Calculated properties

Compound & Space group & Functional & Result \\
\hline
InAlGa3BP6 & Cm & MACE-MPA-0 (machine-learned potential) & Hill-averaged shear modulus G_H 39.04 GPa; modulus of elasticity (Hill average) 100.9 GPa; max. Γ phonon freq. (computed cell) 486.1 cm⁻¹; ΔH_mix relative to InGa4BP6 (Cm) and InAl4BP6 (Cm) 0.721 meV atom⁻¹; Voigt-Reuss-Hill Poisson ratio ν_VRH 0.292; H_V (empirical estimate) 5.894 GPa \\
LaTlI & P-3m1 & SevenNet-0+D3(BJ) (machine-learned potential) & Hill-averaged shear modulus G_H 7.31 GPa; modulus of elasticity (Hill average) 19.91 GPa; elastic tensor component C11 47.49 GPa; elastic tensor component C12 28.51 GPa; elastic tensor component C13 20.15 GPa; elastic tensor component C33 19.85 GPa \\
IrRhNi2 & I-4m2 & SevenNet-0 (machine-learned potential) & Hill-averaged shear modulus G_H 59.36 GPa; modulus of elasticity (Hill average) 166.3 GPa; elastic tensor component C11 319.4 GPa; elastic tensor component C12 247.3 GPa; elastic tensor component C13 264.4 GPa; elastic tensor component C33 316.2 GPa \\
PbCdBr2I2 & C2/m & rVV10 & Hill-averaged shear modulus G_H 7.77 GPa; modulus of elasticity (Hill average) 20.50 GPa; Voigt-Reuss-Hill Poisson ratio ν_VRH 0.318 \\
ordered Ta0.625Nb0.375Co & Cm & MACE-MPA-0 (machine-learned potential) & Hill-averaged shear modulus G_H 60.37 GPa; modulus of elasticity (Hill average) 165.9 GPa; max. Γ phonon freq. (computed cell) 220.1 cm⁻¹; ΔH_mix relative to TaCo (Cmcm) and NbCo (Cmcm) 0.593 meV atom⁻¹; Voigt-Reuss-Hill Poisson ratio ν_VRH 0.374; polycrystalline longitudinal sound velocity 4.998 km s⁻¹ \\
Hf3RhS6 & R-3 & MACE-MPA-0 (machine-learned potential) & Hill-averaged shear modulus G_H 43.50 GPa; modulus of elasticity (Hill average) 110.7 GPa; elastic tensor component C11 142.9 GPa; elastic tensor component C12 41.54 GPa; elastic tensor component C13 55.55 GPa; elastic tensor component C33 139.6 GPa \\
Rh3Ni & Pmmm & PET-OMat-S (machine-learned potential) & Hill-averaged shear modulus G_H 117.9 GPa; modulus of elasticity (Hill average) 302.4 GPa; Voigt-Reuss-Hill Poisson ratio ν_VRH 0.283; polycrystalline longitudinal sound velocity 5.829 km s⁻¹; v_t (polycrystal) 3.208 km s⁻¹; Debye temperature from elastic constants 449.1 K \\
ZrBi & P213 & PET-OMAD-S (machine-learned potential) & Hill-averaged shear modulus G_H 41.76 GPa; modulus of elasticity (Hill average) 108.8 GPa; elastic tensor component C11 175.7 GPa; elastic tensor component C12 50.27 GPa; elastic tensor component C44 31.64 GPa; Voigt-Reuss-Hill Poisson ratio ν_VRH 0.303 \\